Computed values

ZrIrSi (Pnma) / DFT (PBEsol) / logarithmic mean energy of the phonons that couple: 17.7 meV / London penetration depth without defects: 85 nm / coherence length without defects: 101 nm / spread of the superconducting gap over the Fermi surface: 29 % / product of λ and the phonons' mean square energy: 293 meV²